First-principles data

an O vacancy with added N near the interface of amorphous Al2O3 on amorphous InGaZn4O7, 1.9 Å into the amorphous Al2O3 from interface 1; HISS (remark: one site in one model; a metastable level in HSE06; the same calculation in HSE06 missed its lab check); transition level above valence band of amorphous InGaZn4O7 (+1/0): 2.15 eV
O vacancy next to 2 substitutional N on 2 neighboring O sites, near the interface of amorphous HfO$_2$ on amorphous InGaZn$_4$O$_7$, in the amorphous InGaZn$_4$O$_7$, 0.6 Å away from interface 1; r2SCAN meta-GGA (remark: one site in one model; a metastable level in HSE06; the glass itself may hold the carrier; includes a wider rearrangement of the stack; the same calculation in HSE06 missed its lab check); transition level above valence band of amorphous InGaZn4O7 (+1/0): 0.73 eV